{"formula": "SiO2 on (001)-oriented Si", "case": "Si atom (bonded to 1 H at 1.48 Å and 3 Si at 2.33 to 2.34 Å; bonded to the added H; 1.9 Å into the Si from the interface) at P on Si's site with added H (charge 0; 3.2 Å into the Si from the interface) in a stack", "xc": "r2SCAN ΔSCF on HSE06 geometries", "remark": "atoms' shifts narrowly missed their lab check; one small model of the interface; the frozen core made Si's shifts 12% too large in test molecules", "Si 2p BE shift (zero at the mean line inside defect-free Si) [eV]": -0.17}
{"formula": "nitrided SiO2 on the (0001) and (000-1) faces of 4H-SiC", "case": "Si atom (bonded to 1 H at 1.47 Å, 3 O at 1.71 to 1.75 Å and 1 N at 1.89 Å; bonded to the added H; 2.4 Å into the amorphous SiO2 from the interface at the Si face (0001) of 4H-SiC) at interstitial H (charge -1; 2.1 Å into the amorphous SiO2 from the interface at the Si face (0001) of 4H-SiC) in a stack", "xc": "PBEsol ΔSCF on HSE06 geometries", "remark": "atoms' shifts narrowly missed their lab check; one small model of the interface; the frozen core made Si's shifts 12% too large in test molecules; includes this model's interface dipole", "EB(Si 2p) − ⟨EB⟩(Si 2p inside defect-free 4H-SiC) [eV]": 0.18, "ΔE_init(Si 2p) relative to the mean binding energy inside defect-free 4H-SiC [eV]": -0.72, "screening term in ΔEB(Si 2p), with the mean line inside the defect-free 4H-SiC taken as zero [eV]": 0.90}
{"formula": "heteroepitaxial Si0.5Ge0.5 on Si(001) constrained to the substrate's in-plane lattice constant", "case": "Si atom (bonded to 2 Si at 2.41 to 2.47 Å and 1 Ge at 2.58 Å; 1.7 Å from the defect's centre; 0.5 Å into the Si from the interface) at a Si vacancy (charge -2; 0.7 Å into the Si0.5Ge0.5 from the interface) in a stack", "xc": "r2SCAN ΔSCF on HSE06 geometries", "remark": "atoms' shifts narrowly missed their lab check; one small model of the interface; the frozen core made Si's shifts 12% too large in test molecules", "change in the same atom's Si 2p binding energy on introducing the defect [eV]": -0.18}
{"formula": "monoclinic HfO2(001) film on an amorphous SiO2 substrate", "case": "Si atom (bonded to 3 O at 1.62 to 1.65 Å and 1 Si at 2.32 Å; 1.3 Å from the defect's centre; 5.2 Å into the amorphous SiO2 from the interface) at an O vacancy (charge 0; 6.2 Å into the amorphous SiO2 from the interface) in a stack", "xc": "PBEsol ΔSCF on HSE06 geometries", "remark": "atoms' shifts narrowly missed their lab check; one small model of the interface; the frozen core made Si's shifts 12% too large in test molecules", "core-level shift (CLS) of Si 2p from its mean binding energy inside the pristine (defect-free) amorphous SiO2 [eV]": -0.80, "initial-state component of the Si 2p binding-energy shift, referenced to the average peak position inside the pristine a-SiO2 [eV]": -0.40, "final-state contribution to the Si 2p core-level shift relative to the mean line inside defect-free amorphous SiO2 [eV]": -0.40}
{"formula": "Si4O5N2 on (001)-oriented Si", "case": "Si atom (bonded to 2 O at 1.64 to 1.65 Å and 2 Si at 2.28 to 2.32 Å; bonded to the added O; 1.2 Å into the Si from the interface) at interstitial O (charge 0; 0.5 Å into the Si from the interface) in a stack", "xc": "HSE06 ΔSCF", "remark": "atoms' shifts narrowly missed their lab check; one small model of the interface; the frozen core made Si's shifts 12% too large in test molecules", "Si 2p BE shift (zero at the mean line inside defect-free Si) [eV]": 1.39}
{"formula": "Si0.75Ge0.25(001)/SiO2 heterostructure with the Si0.75Ge0.25 epitaxially strained to Si", "case": "Si atom (bonded to 4 O at 1.60 to 1.65 Å; 4.8 Å from the defect's centre; 3.0 Å into the amorphous SiO2 from the interface) at interstitial H (charge +1; 4.8 Å into the amorphous SiO2 from the interface) in a stack", "xc": "r2SCAN ΔSCF on HSE06 geometries", "remark": "atoms' shifts narrowly missed their lab check; one small model of the interface; the alloy is an ordered stand-in; the frozen core made Si's shifts 12% too large in test molecules; includes this model's interface dipole", "ΔEB(Si 2p) with respect to the mean EB inside the Si0.75Ge0.25 without the defect [eV]": 4.64}
{"formula": "layer of SiO2 on top of Si3N4", "case": "Si atom (bonded to 1 O at 1.61 Å, 2 N at 1.67 to 1.81 Å and 1 Br at 2.19 Å; bonded to the added Br; 0.7 Å into the amorphous Si3N4 from the interface) at a Si dangling bond (backed by two N and one O) with added Br (charge 0; 0.2 Å into the amorphous SiO2 from the interface) in a stack", "xc": "r2SCAN ΔSCF on HSE06 geometries", "remark": "atoms' shifts narrowly missed their lab check; one small model of the interface; the frozen core made Si's shifts 12% too large in test molecules", "core-level shift (CLS) of Si 2p from its mean binding energy inside the pristine (defect-free) amorphous Si3N4 [eV]": 0.63}
{"formula": "4H-SiC", "sg": "P6_3mc, #186", "case": "Cl–O complex (Cl(C)–O(i)), 4H polytype, charge -1, on the C site with 4 Si at 1.89 Å, atom: Si with 3 C at 1.86 Å, 1 Cl at 2.31 Å and 2 Si at 2.45 to 2.46 Å, 2.3 Å from the defect", "xc": "r2SCAN ΔSCF", "remark": "such values missed their lab check; the frozen core may make Si's shifts 10 to 20% too large", "Si 2p core-level shift relative to the same site in the perfect crystal [eV]": -1.57, "Si 2p core-level shift with respect to the site-averaged pristine bulk value [eV]": -1.55, "Si 2p initial-state CLS vs. the equivalent site in defect-free bulk [eV]": -0.98, "core-hole screening component of the silicon 2p XPS chemical shift vs. the same crystallographic site in the defect-free crystal [eV]": -0.59}
{"formula": "(001) silicon with HfO2 over an interlayer of SiO2", "case": "Si atom (bonded to 1 F at 1.60 Å, 1 O at 1.62 Å and 2 Si at 2.33 to 2.34 Å; bonded to the added F; 0.5 Å into the Si from the Si/SiO2 interface at the channel's lower face) at a Si dangling bond (backed by two Si and one O) with added F (charge 0; 0.1 Å into the amorphous SiO2 from the Si/SiO2 interface at the channel's lower face) in a stack", "xc": "r2SCAN ΔSCF on HSE06 geometries", "remark": "atoms' shifts narrowly missed their lab check; one small model of the interface; the frozen core made Si's shifts 12% too large in test molecules", "Si 2p BE shift (zero at the mean line inside defect-free Si) [eV]": 1.95}
{"formula": "HfO2/SiO2 dielectric stack on the (001) surface of Si0.75Ge0.25 constrained in plane to the Si lattice constant", "case": "Si atom (bonded to 2 Si at 2.33 to 2.34 Å, 1 Al at 2.37 Å and 1 Ge at 2.44 Å; bonded to the added Al; 1.7 Å into the Si0.75Ge0.25 from the Si0.75Ge0.25/SiO2 interface at the channel's upper face) at a Si dangling bond (backed by one Ge, one O and one Si) with Al in place of the Si (charge 0; 0.7 Å into the Si0.75Ge0.25 from the Si0.75Ge0.25/SiO2 interface at the channel's upper face) in a stack", "xc": "r2SCAN ΔSCF on HSE06 geometries", "remark": "atoms' shifts narrowly missed their lab check; one small model of the interface; the alloy is an ordered stand-in; the frozen core made Si's shifts 12% too large in test molecules", "ΔEB(Si 2p) with respect to the mean EB inside the Si0.75Ge0.25 without the defect [eV]": -0.42}
{"formula": "a-SiO2 on a-InGaZnO4 (model 2)", "case": "Si atom (bonded to 3 O at 1.62 Å and 1 N at 1.67 Å; bonded to the added N; 3.2 Å into the amorphous SiO2 from the interface) at an O vacancy with added N (charge -1; 1.7 Å into the amorphous SiO2 from the interface) in a stack", "xc": "r2SCAN ΔSCF on HSE06 geometries", "remark": "atoms' shifts narrowly missed their lab check; one small model of the interface; the frozen core made Si's shifts 12% too large in test molecules", "change in the same atom's Si 2p binding energy on introducing the defect [eV]": -0.27}